Q: What does r2SCAN give for a Mg dopant on a Ga site next to a N dopant on an O site (Mg_Ga–N_O) in monoclinic Ga2O3 (defect charge 0, 3-fold O site (O–Ga 1.84–1.94 Å) and 6-fold Ga site (Ga–O 1.94–2.07 Å)) (remark: such values missed their lab check)?
A: The initial-state O 1s binding-energy shift from the perfect crystal (mean over 2 atoms 2.2 Å from the defect's centre, the lower in value of 2 sorts there) is -0.43 eV, the initial-state O 1s binding-energy shift from the perfect crystal (one atom 2.2 Å from the defect's centre, the higher in value of 2 sorts there) is 2.68 eV, the initial-state O 1s binding-energy shift from the perfect crystal (mean over 2 atoms 2.4 Å from the defect's centre) is -0.69 eV, the initial-state O 1s binding-energy shift from the perfect crystal (one atom 3.0 Å from the defect's centre) is -0.58 eV and the initial-state O 1s binding-energy shift from the perfect crystal (mean over 2 atoms 3.7 Å from the defect's centre) is 0.01 eV.

Q: What does r2SCAN give for C on O's site next to Y on Hf's site in HfZrO4 [Pc] (polar orthorhombic phase, Hf and Zr in alternate (001) planes, charge +1, on the O site with 2 Zr at 2.04 to 2.16 Å and 1 Hf at 2.13 Å) (remark: such values missed their lab check)?
A: The initial-state O 1s binding-energy shift from the perfect crystal (one atom 4.0 Å from the defect's centre) is 0.07 eV.